Computed values

bare monoclinic ZrO2(001) substrate, ordered monolayer of the carboxylic acid C19H38O2 (R-COOH → RCOO* + H*, R = octadecyl, H* on a surface anion), Γ = 2.48 molecules nm⁻², 2/cell
functional: rev-vdW-DF2
remark: this kind of calculation missed its lab check; such tilts were far too large; includes a rearrangement of the surface
mean tilt of the tails from the surface normal: 64 degrees

zinc-blende GaP (space group F-43m), Pt_Ga defect, most stable geometry for each charge state
functional: r2SCAN
remark: the spin is unsure; not checked against measurements
transition level above valence band (+1/0): 0.16 eV
pressure coefficient of the transition level's height above the valence band (+1/0): 1 meV/GPa
pressure coefficient of the transition level's depth below the conduction band (+1/0): -20 meV/GPa

gas-phase ligand exchange via proton transfer GaF3 + (CH3)2NNH2 → Ga(CH3N(CH3)NH)F2 + HF
functional: ωB97M-V//ωB97X-D3(BJ)
reaction enthalpy at 298 K: 25.3 kJ/mol
Gibbs energy of reaction at 100 °C and 1 bar: 32.9 kJ/mol
Gibbs energy of reaction at 200 °C and 1 bar: 35.6 kJ/mol
Gibbs energy of reaction at 300 °C and 1 bar: 38.2 kJ/mol
Gibbs energy of reaction at 400 °C and 1 bar: 40.8 kJ/mol

intermediate 1 in the scission of the Si-Ge bond of SiGe (cluster model Si(GeH3)(OH)2-GeH3) by HF in an aqueous medium, 6 further explicit waters, etchant at 1 mol/L, associative path; at this point: adduct
functional: B3LYP-D4/C-PCM
Si-Ge distance (bond to the leaving group): 2.486 Å
Si-F distance (new bond): 1.813 Å
angle between the new bond and the bond to the leaving group: 177 degrees

free-standing β-Ga2O3 (010) slab (C2/m phase) with 10 cation layers, orientation given for a 12.2 × 3.0 × 5.8 Å bulk cell, top and bottom each with 2 × (O exchanged for 2 Cl) per 69 Å²
functional: r2SCAN on r2SCAN+rVV10 geometries
remark: not checked against measurements
surface energy (mean of both faces, relative to the crystal and free HCl and H2O at 0 K): 0.7 J/m2
energy relative to the bulk β (C2/m) phase and free HCl and H2O at 0 K: 141.7 meV per cation
energy change from the bare film (per O replaced by 2 Cl, taking up HCl and giving off H2O, negative if favorable): -1.879 eV
magnitude of the difference between its faces' vacuum levels: 0.00 eV

Si dangling bond (backed by two Si and one Ge) with B in place of the Si near the interface of SiO2 on Si0.5Ge0.5(001) strained to Si, Si0.5Ge0.5 side of interface 2, d = 0.8 Å
functional: HSE06
remark: one site in one model; this method missed its lab check
isotropic B-11 hyperfine coupling of the atom with the most spin (charge state -1): 57.8 MHz

an extra Pt atom in amorphous Si2N2O, charge 0, mean over cells
functional: r2SCAN
remark: a learned potential made the glass
Bader charge of Pt (at the transition state of migration): -0.25 e
net spin moment (at the transition state of migration): 0.0 μB
distance from Pt to its nearest atom (at the transition state of migration): 2.05 Å
strain energy of the glass (at the transition state of migration): 1.88 eV

the gas-phase ligand exchange SiHBr3 + AlH3 → SiH2Br2 + AlH2Br
functional: transition-state theory with Eckart tunneling on ωB97M-V//ωB97X-D3(BJ)
remark: not checked against measurements; overstated, as the saddle lies below the reactants
log10 of the reaction probability per collision (100 °C, high-pressure limit): -5.8
log10 of the reaction probability per collision (200 °C, high-pressure limit): -5.5
log10 of the reaction probability per collision (300 °C, high-pressure limit): -5.3
log10 of the reaction probability per collision (400 °C, high-pressure limit): -5.1

clean (0001) surface of Ti, reaction Ti(NMe2)4 → Ti(NMe2)3* + NMe2* (dissociative adsorption), lateral cell area of 1.19 nm²
functional: RPBE//r2SCAN+rVV10
remark: r2SCAN+rVV10 missed its lab check on barriers; a higher saddle may lie on the way; its electronic state is in doubt; r2SCAN+rVV10's magnetism here may be an artefact; the saddle covers only a later part of the step
activation barrier (from the start of the path): -0.05 eV
transition-state energy (relative to the separated reactants): 0.15 eV
overall barrier (largest rise from any state to a later one): 0.20 eV

CH2C(O)CHC(CH2)O* → CH2C(O)CHC(CH)O* + H* on Ir(100)
functional: r2SCAN+rVV10//rev-vdW-DF2
remark: not checked against measurements
reaction energy (each species adsorbed separately): -0.11 eV

the reaction SiHF3* → SiHF2* + F* on Si/Ti-terminated Ti5Si3(0001)
functional: RPBE//rev-vdW-DF2
remark: not checked against measurements; the program warned about an electronic state
reaction energy (each species adsorbed separately): -0.98 eV

sphalerite-structure AlN:(Ca,Sn) with 12.5 at.% Ca and 12.5 at.% Sn relative to all cations, cell and ions relaxed to zero stress, single Al36Ca6Sn6N48 SQS cell
functional: PBEsol
remark: the same calculation in HSE06 missed its lab check
calculated band gap (counting any defect levels): 1.4 eV

the gas-phase ligand exchange Ni(CH2CHCH2)Cp + SiH(CH3)3 → NiHCp + Si(CH2CHCH2)(CH3)3
functional: CCSD(T)//ωB97X-D3(BJ)
remark: not checked against measurements; a large T1 diagnostic
reaction enthalpy at 298 K: 156.5 kJ/mol

hexagonal GeO2, Cl_i defect, in the energetically most favorable arrangement on its migration route
functional: r2SCAN
remark: a rival form or path lies close; not checked against measurements
lowest principal value of the elastic dipole (positive if it expands the crystal) (charge -1, Fermi level at the valence band top): 6.4 eV
middle principal value of the elastic dipole (positive if it expands the crystal) (charge -1, Fermi level at the valence band top): 8.0 eV
highest principal value of the elastic dipole (positive if it expands the crystal) (charge -1, Fermi level at the valence band top): 11.4 eV

cubic Pt (space group Fm-3m), open ledge with line direction [11-2] on the (111)-oriented surface, vicinal (132), 5.5 Å terraces, step height 1 ML, no reconstruction, Pt site with CN = 11 for r_cut = 3.32 Å
functional: PBEsol
outward displacement from the bulk site (normal to the vicinal surface): 0.08 Å
mean change in its bond lengths from the bulk: 0.0 %
centre of its occupied d states (relative to the Fermi level): -3.19 eV

ScF3(100) at its fivefold site, ligand transfer F* + HI → I* + HF, which hands I to a top Sc atom (originally bonded to 5 F), 1.62 nm² cell
functional: RPBE//r2SCAN+rVV10
remark: not checked against measurements
reaction energy (from the separated reactants to the separated products): 0.36 eV
reaction energy (from the separated reactants to the adsorbed products, before desorption): 0.52 eV
desorption energy of the gaseous product: -0.16 eV

wurtzite ZnO, Cr_Zn defect, charge +1, spin 3/2, about Cs symmetry, nucleus: Zn with 4 O at 1.95 to 2.05 Å, 3.21 Å from the atom with the most spin
functional: HSE06
remark: the isotropic part lacks core polarization
isotropic ⁶⁷Zn hyperfine coupling a: 1.41 MHz
axial ⁶⁷Zn hyperfine coupling b (A∥ = a + 2b): 0.18 MHz

amorphous indium gallium zinc oxide with an atomic ratio of In:Ga:Zn = 2:1:3, 36 Zn atoms, defect-free, melt-quenched sample 4
functional: r2SCAN
remark: not checked against measurements; a learned potential made the glass
standard deviation over atoms of the initial-state Zn 1s shift: 0.27 eV
lowest initial-state Zn 1s binding-energy shift (relative to their mean): -0.38 eV
highest initial-state Zn 1s binding-energy shift (relative to their mean): 0.55 eV

the gas-phase protolysis RuH2(PF3)4 + HCl → RuHCl(PF3)4 + H2
functional: transition-state theory with Eckart tunneling on r2SCAN-D4//ωB97X-D3(BJ) (ωB97X-V for some structures)
remark: the same calculation in ωB97M-V missed its lab check on rates
log10 of the rate constant in cm³ molecule⁻¹ s⁻¹ (100 °C, high-pressure limit): -34.8
log10 of the rate constant in cm³ molecule⁻¹ s⁻¹ (200 °C, high-pressure limit): -30.1
log10 of the rate constant in cm³ molecule⁻¹ s⁻¹ (300 °C, high-pressure limit): -27.0
log10 of the rate constant in cm³ molecule⁻¹ s⁻¹ (400 °C, high-pressure limit): -24.8

bare α-Al2O3(0001), In atom (bonded to 3 Cl, and to 3 O of the surface) of intact adsorbed InCl3, coverage 0.73 per nm²
functional: HSE06 ΔSCF on r2SCAN+rVV10 geometries
remark: not checked against measurements
core-level In 3d5/2 binding-energy shift (relative to In bonded to 3 Cl in gaseous InCl3): -2.06 eV

short-circuited Ir(111)/Hf0.5Zr0.5O2(111)/Ir(111) capacitor with the film in the ferroelectric Pca2_1 phase, N = 10 cation planes, ordered solid solution, fcc Ir coherently strained to the film, abrupt single-domain slab, P measured from cubic Fm-3m fluorite, interface the polarization points away from
functional: r2SCAN+rVV10
remark: not checked against measurements
distance from the film's outermost cations to the electrode's first plane: 2.95 Å
buckling of the electrode's first plane: 0.16 Å
Bader charge of the nearer half of the electrode: 0.71 e/nm²
mean Bader charge of the film's outermost O: -1.22 e
greatest height of the film's O beyond its outermost cations: 1.01 Å

amorphous oxide of In and Ga in the atomic ratio 1:5, O atom (bonded to 3 Ga; 3.31 Å from the defect) at an O vacancy with one H 3.0 Å away (charge -1; as H on metal; the missing O was bonded to 3 Ga; the metals nearest to the vacant site are Ga at 1.4 Å, Ga at 1.7 Å, Ga at 2.2 Å, Ga at 3.5 Å and Ga at 3.5 Å)
functional: r2SCAN
remark: such values missed their lab check; a learned potential made the glass; metals trap two of the electrons, and in HSE06 such forms are almost never as stable as charge +1; includes a lasting rearrangement of the glass
quadrupole coupling C_Q of ¹⁷O: 6.10 MHz
field-gradient asymmetry η: 0.32

ZnTe (F-43m) at a substitutional I doping level of 5.6×10²⁰ cm⁻³ (Te-site dopant fraction x = 3.12%), neutral dopant in a periodic supercell, lattice parameters fixed at undoped r2SCAN+rVV10 values, -43m site symmetry
functional: r2SCAN
remark: not checked against measurements
mean nearest-neighbor distance of I: 2.843 Å
displacement of I from the lattice site: 0.00 Å
mean nearest-neighbor distance of the replaced atom in the undoped host: 2.633 Å

W dissolved interstitially in low-k organosilicate glass (SiCOH) with two CH3 groups for every three Si, for q = +2, averaged over cells with only the lowest-energy site of each counted
functional: r2SCAN
remark: this method missed its lab check; the glass is a bond-switching model
distance from W to its nearest atom: 1.67 Å

zinc-blende SiGe (space group F-43m), Fe_Si defect, an ordered alloy, charge -2, spin 2, about Td symmetry, nucleus: Ge with 4 Si at 2.40 Å, 8.21 Å from the atom with the most spin, mean of 24 alike
functional: DD-PBE0 on HSE06 geometries
net spin on the atom (in its Voronoi cell): -0.003 electrons

AlN(10-10) with one OH on each surface Al atom and one H on each surface N atom, Si atom (in Cl5Si2; bonded to 3 Cl and Si) of the adsorbed product of the step O-H* + Si2Cl6 → O-Si(SiCl3)Cl2* + HCl (SiCl3 = trichlorosilyl), adsorption density 1.08 nm⁻²
functional: HSE06 ΔSCF on r2SCAN+rVV10 geometries
remark: its lab check passed, but had no case like this; the surface is metastable, as it has a lower form; the product may have lower forms
core-level Si 2p3/2 binding energy (from the vacuum level of the adsorbate-free surface, calibrated to one measured line): 107.91 eV

gaseous Co(CO)(NO)(CNMe), name: carbonyl(methyl isocyanide)(nitrosyl)cobalt
functional: binary-encounter-Bethe (BEB) theory on Hartree-Fock orbitals with an ωB97M-V threshold
remark: not checked against measurements; its ionization threshold is unsure; spin-contaminated
electron-impact ionization rate coefficient (Maxwellian electrons, kT = 2 eV): 6.6e-16 m³/s
electron-impact ionization rate coefficient (Maxwellian electrons, kT = 3 eV): 3.4e-15 m³/s
electron-impact ionization rate coefficient (Maxwellian electrons, kT = 5 eV): 1.7e-14 m³/s
electron-impact ionization rate coefficient (Maxwellian electrons, kT = 10 eV): 8.3e-14 m³/s

reaction AlH3(N(CH3)3)* → AlH3* + N(CH3)3* on Al-terminated Al3Ta(110) precovered with 5.7 I per nm², lateral cell area: 1.4 nm²
functional: harmonic transition-state theory on rev-vdW-DF2
remark: this method missed its lab check on clean surfaces' barriers; the surface itself rearranges; the layer rearranges into a higher form than its reference, and a lower one may exist; only an estimate, as no saddle converged; may be too fast, as any rise to the separated fragments isn't counted
log10 of the reaction probability per collision from the gas (300 °C, if the layer doesn't block it): -0.5

cubic SiC (space group F-43m), substitutional Nb on the Si site at the C-core 30° Shockley partial, Burgers vector 1/6⟨112⟩, line along ⟨110⟩, glide plane (111), core structure: glide set, with its core atoms paired along the line, one defect per 12.3 Å of line
functional: r2SCAN
remark: this method missed its lab check in Si
binding energy to the dislocation (positive if they attract, charge +1): 0.94 eV

the first transition state in the aqueous oxidation of the Ga-As bond of Ga(OH)2(H2O)-AsH2 (a cluster model of GaAs) by H2O2, 6 further explicit waters, etchant at 1 mol/L, multistep oxidation; at this point: Ga-O forms, Ga-O breaks and 2 H transfers
functional: B3LYP-D4/C-PCM
Ga-As distance (bond to the leaving group): 2.436 Å
magnitude of the imaginary frequency: 584 cm-1
Ga-O distance (forming bond): 1.996 Å
angle between the forming bond and the bond to the leaving group: 99 degrees

reaction Cu(P(CH3)3)(acac)* → Cu(acac)* + P(CH3)3* on Al-terminated θ-CuAl2(001) precovered with 5.5 C2H5 per nm², 1.83 nm² cell, acac: acetylacetonate
functional: RPBE//rev-vdW-DF2
remark: the surface itself rearranges; the layer rearranges into a higher form than its reference, and a lower one may exist; a lower path, on which other bonds change too, may exist; it binds differently on the clean surface; the clean surface's value is doubtful
energy of the transition state less that on the clean surface, both relative to the gas: 4.54 eV

α-cristobalite SiO2(101) surface with 4.9 single silanol groups per nm², N atom (in C4H13N2O3Si; bonded to 2 C and Si) of the adsorbed product of the step O-SiH(NMe2)2* + O3 → O-Si(NMe2)2(OOOH)* (earlier: SiH(NMe2)3 binds at O-H and loses NMe2 as HNMe2), adsorption density 0.61 nm⁻²
functional: HSE06 ΔSCF on r2SCAN+rVV10 geometries
remark: not checked against measurements; the product may have lower forms
core-level N 1s binding-energy shift (relative to N bonded to 2 C and Si in gaseous SiH(NMe2)3): 0.57 eV